Simulation summary

Crystal & Space group & System & Theory & Remark & Result \\
\hline
amorphous HfO$_{2}$ with 6.7 OH/nm² & - & band of the bend of OH bonded to two Hf (the 2nd highest in wavenumber of 5 such; one mode per cell) at the reacting site before the step O-HfCl3* + H2O → O-HfCl2(OH)* + HCl (earlier: HfCl4 binds at O-H and loses Cl as HCl), in-plane cell area of 1.2 nm² & DFT-PBEsol & not checked against measurements; one small patch, and a learned potential made the glass & infrared intensity (per cell, field normal to the surface) 0.3 km/mol \\
cobalt metal & No. 225 & He–vacancy complex, FM, thermal-equilibrium vacancies, p_He = 1 bar, compound formation neglected & r2SCAN on rescaled RPBE geometries & not checked against measurements; this functional tends to overestimate metals' moments & log10 of the solubility in He atoms per host atom (100 °C) -57.6; log10 of the solubility in He atoms per host atom (400 °C) -34.6; log10 of the solubility in He atoms per host atom (800 °C) -23.9 \\
Ni2Al3 & P-3m1 & Sn migration by the vacancy mechanism, on Al's site, paired with a vacancy of Al & PBEsol on r2SCAN geometries & not checked against measurements; an upper bound; activation energies built on it missed their lab check & migration barrier (within the (001) plane) 1.20 eV; upper bound on the migration barrier (in all three dimensions) 1.74 eV; top of the highest hop in which the guest moves (above the lowest guest-vacancy pair) 0.84 eV \\
ordered Hf$_{0.5}$Zr$_{0.5}$O$_{2}$ & No. 7 & Si$_\text{Hf}$-La$_\text{Zr}$ associate, polar orthorhombic phase, Hf and Zr in alternate (001) planes, charge -1, C1 symmetry, local vibrational mode: the highest of 3, mainly a stretch of O-Si & DFT-r2SCAN & its lab check passed, but had no case like this & harmonic wavenumber 859 cm-1; harmonic wavenumber (³⁰Si in place of ²⁸Si at the defect's Si) 852 cm-1; harmonic wavenumber (¹⁸O in place of ¹⁶O at an O 1.66 Å from the defect's Si) 835 cm-1 \\
C-type yttrium sesquioxide & - & point defect Zn$_\text{Y}$, Y site in a shell of 6 O, mean radius 2.28 Å, charge states +2 and +1 with net moments of 3 μB and 2 μB respectively, the +1 state being metastable & DD-r2SCAN & the same atoms are lower as another defect; the spin is unsure; the host itself traps this carrier about as well & transition level above valence band (+2/+1) 1.24 eV; transition level below conduction band (+2/+1) 5.57 eV \\
wurtzite zinc monoxide & - & point defect Sr$_\text{Zn}$, N$_{defect}$ = 1E+20 cm-3, zero defect charge & HSE06 (partly with r2SCAN force constants) + T-matrix and Boltzmann transport & the same calculation in r2SCAN missed its lab check & mean phonon-defect scattering rate from the mass change alone (1.5 THz) 0.11 ns⁻¹; mean phonon-defect scattering rate from the mass change alone (2 THz) 0.47 ns⁻¹; mean phonon-defect scattering rate from the mass change alone (3 THz) 6.9 ns⁻¹; mean phonon-defect scattering rate from the mass change alone (4 THz) 6.7 ns⁻¹ \\
amorphous indium zinc oxide with an atomic In:Zn ratio of 1:5 & - & O atom (bonded to 1 In and 3 Zn at 1.95 to 2.13 Å), quenched structure 5, no defects & DFT-r2SCAN & such values missed their lab check; a learned potential made the glass & quadrupole coupling C_Q of ¹⁷O -2.48 MHz; field-gradient asymmetry η 0.78 \\
oxidation by aqueous H$_{2}$O$_{2}$ of the Si–Si bond in silicon modeled as a SiF$_{3}$–SiH$_{2}$F cluster & - & with 3 more explicit water molecules and 1 mol dm⁻³ etchant, oxidation in more than one step, not the most favourable route found & r2SCAN-D4/SMD//B3LYP-D4 & this method missed its lab check & Gibbs energy barrier at 25 °C (largest rise from the reactants or any minimum reached first) 16.7 kJ/mol \\
polar orthorhombic (Pca21) Hf0.5Zr0.5O2 with Ba on 3.12% of the cation sites and compensating vacancies on 1.56% of the O sites & - & (001) film at -3% biaxial strain, one quasi-random Zr16Hf15BaO63 cell, uniform polarization reversal with the polar and spacer layers swapping roles & r2SCAN+rVV10 & - & mean travel of the anions relative to the cations 0.585 Å; effective charge of an anion over its travel -2.06 e \\
aqueous redox couple [Cu(H$_{2}$O$_{2}$)(O$_{2}$)(H$_{2}$O)$_{4}$]⁺/[Cu(HO$_{2}$)$_{2}$(H$_{2}$O)$_{3}$], written as [Cu(H$_{2}$O$_{2}$)(O$_{2}$)(H$_{2}$O)$_{4}$]⁺ + e⁻ ⇌ [Cu(HO$_{2}$)$_{2}$(H$_{2}$O)$_{3}$] + H$_{2}$O & - & ligand, in any protonation state: peroxide & LC-ωPBE-D3(BJ)/SMD//B3LYP-D4 with no outer waters and a literature proton hydration energy & the same calculation in ωB97M-V/SMD missed its lab check; the method's mean absolute error on like measurements is 0.44 V; a ligand is largely a radical, so the oxidation state is only formal & standard reduction potential vs SHE 0.48 V \\
ordered AlSb$_{0.5}$As$_{0.5}$ & No. 115 & point defect Sn$_\text{As}$, ordered alloy & DD-RSH-CAM & spin-orbit coupling matters here, and is left out; this method missed its lab check & transition level above valence band (0/-1) 0.39 eV; transition level below conduction band (0/-1) 1.03 eV \\
interstitial C near the interface of SiO2 on the polar faces of 4H-SiC (model 3) & - & 0.6 Å into the amorphous SiO2 from interface 2, the C face, (000-1), of 4H-SiC against SiO2, bonded to 1 C + 1 O at charge +2, bonded to 1 C + 1 H + 2 Si at charge -2, Fermi level at the VBM of 4H-SiC, against graphite & DFT-r2SCAN & one site in one model; includes a wider rearrangement of the stack; not checked against measurements & formation energy (charge 0) 2.89 eV \\
(Mg, Zr) co-doped layered hexagonal Al$_{0.75}$Sc$_{0.25}$N with 4.17% Mg and 4.17% Zr on the cation sites, layers held flat & - & zero stress, one Al$_{32}$Sc$_{12}$Zr$_{2}$Mg$_{2}$N$_{48}$ special quasirandom structure (SQS) & r2SCAN+rVV10 & not checked against measurements & lattice constant a 3.426 Å; lattice constant c 4.290 Å \\
wurtzite aluminium nitride & - & N$_\text{i}$-Hf$_\text{Al}$ associate, charge +1, spin 1/2, about C1 symmetry, nucleus: Al with 4 N at 1.86 to 1.93 Å, 2.35 Å from the atom with the most spin & r2SCAN on HSE06 geometries & the isotropic part lacks core polarization & isotropic ²⁷Al hyperfine coupling a 24.8 MHz; axial ²⁷Al hyperfine coupling b (A∥ = a + 2b) 4.35 MHz \\
pristine (001) facet of C54-type TiSi$_{2}$ & - & C atom (bonded to 3 H and N; one of 8 alike) of intact adsorbed Ti(NMe2)4, coverage 0.64 × 10¹⁴ cm⁻² & r2SCAN+rVV10 & the thin slab distorts; the surface is metastable, as it has a lower form; partly dissociated, with a bond stretched by over 18% & shortest bond length C-H 1.09 Å; longest bond length C-H 1.10 Å; bond length C-N 1.47 Å; height above the adsorbate-free surface's top heavy atom 2.8 Å \\
amorphous In-Zn oxide (In:Zn = 2:1) & - & O atom (bonded to 4 In; 3.40 Å from the defect) at an O vacancy holding one H (charge -1; as H on metal; the missing O was bonded to 3 In; nearest metals In at 1.7 Å, In at 2.3 Å, In at 2.5 Å, In at 3.0 Å and In at 3.0 Å) & DFT-r2SCAN & such values missed their lab check; a learned potential made the glass; the structure isn't a minimum in HSE06; it may ionize in a larger cell; metals trap two of the electrons, and in HSE06 such forms are almost never as stable as charge +1 & quadrupole coupling C_Q of ¹⁷O 2.50 MHz; field-gradient asymmetry η 0.16 \\